Calculated properties

HSE06+D3(BJ)//r2SCAN+rVV10 predicts that an adsorbed 6-atom Ni cluster on hydroxylated monoclinic-phase HfO2(-111) carrying 2.3 terminal and 2.3 bridging OH per nm² (lowest form found, unreacted with the surface) (remark: the same calculation in r2SCAN+rVV10 missed its lab check) has an energy gain per atom on clustering of isolated adatoms (positive if clustering is favourable) of 0.53 eV, an average energy per atom needed to remove all atoms of the cluster from the surface to vacuum as free atoms of 2.54 eV and a fragmentation energy into adsorbed clusters of 4 and 2 atoms of 0.17 eV.

rev-vdW-DF2 predicts that the band of the C-H stretch of CH2 bonded to C and N (mixed with the antisymmetric C-H stretch of CH2 bonded to two C; the highest in wavenumber of 3 such; 2 modes per cell) at the reacting site after the step O-H* + SiMe3(NC4H8) → O-SiMe2(NC4H8)* + CH4 on amorphous SiO2 with 4.1 OH/nm² (1.5 nm² cell) (remark: one small patch, and a learned potential made the glass; the product may have lower forms) has a ⟨d⟩ of the stretching bonds of 1.101 Å.

r2SCAN+rVV10 gives an unsupported (111) nanosheet comprising 5 cationic layers of orthorhombic Pca21-Hf0.5Zr0.5O2 (polar axis c, Hf and Zr in alternate planes, at -1.5% biaxial strain, bare) (remark: not checked against measurements; it may have no barrier to the lower form; only metastable) a vacuum level difference between the polar faces (positive minus negative) of -2.16 eV.

r2SCAN predicts that interstitial O in amorphous In-Ga oxide (In:Ga = 1:5) (at a site where it rests at charge 0 as a peroxide ion, with O bonded to Ga at 2.00 Å, Ga at 2.02 Å, and O bonded to Ga at 1.86 Å, In at 2.52 Å, Fermi level at the conduction band minimum, against ½O2) (remark: a learned potential made the glass; not checked against measurements, and a related check on crystals missed; one site in one model; includes a lasting rearrangement of the glass) has a formation energy at charge -2 of -1.44 eV.

PBEsol ΔSCF on r2SCAN+rVV10 geometries gives a C atom (bonded to H, O and 2 C) of intact adsorbed AlMe2(OiPr) on β-Si3N4(0001) surface with 6.0 OH and 6.0 NH groups per nm² (coverage 0.67 per nm²) (remark: its lab check passed, but had no case like this; the surface is metastable, as it has a lower form) a C 1s binding energy (referenced to the vacuum level of the adsorbate-free surface, calibrated to one measured line) of 291.73 eV.

PBEsol + Kubo-Greenwood predicts that a random distribution of Cl on the Co sublattice of cubic CoSi2 [Fm-3m] (5.8 per 100 lattice sites, or 17% of the Co sites, atoms at rest, averaged over directions) (remark: many defects may have changed form on relaxing; not fully relaxed) has a residual resistivity ρ_0 of 204 μΩ-cm and a residual resistivity per unit defect concentration of 35 μΩ cm per % of sites.

r2SCAN predicts that an O atom (neighbours Zn at 1.90 Å (which has 3 O), Ga at 1.90 Å (4 O), Zn at 2.02 Å (4 O); 3.12 Å from the defect) at an O vacancy with one H 3.7 Å away (charge -1; as H on metal; the missing O was bonded to 2 Ga and 1 Zn; the metals nearest to the vacant site are Zn at 1.4 Å, In at 1.9 Å, Zn at 2.3 Å, Ga at 3.0 Å and Zn at 3.3 Å) in amorphous multicomponent oxide with In, Ga and Zn cations in a mole ratio of 1:1:2 (remark: not checked against measurements; a learned potential made the glass; metals trap two of the electrons, and in HSE06 such forms are almost never as stable as charge +1; without the cell's charged background, about 0.2 eV higher per unit of positive charge; with the core hole its sign may differ) has an initial-state O 1s binding energy relative to the average for oxygen in the defect-free film of 0.13 eV and an initial-state contribution to the O 1s binding energy shift, referenced to the same atom with no defect present of 0.65 eV.

RPBE//rev-vdW-DF2 gives CoH(PF3)4 on Co/Si-terminated CoSi(100) with 5.1 preadsorbed CH3 per nm² (1.56 nm² cell) (remark: the same calculation in rev-vdW-DF2 missed its lab check on clean surfaces; it may split as it lands) an adsorption energy, with more negative values meaning stronger binding of 0.24 eV and a shift in adsorption energy vs. the clean surface (positive if weaker) of -0.34 eV.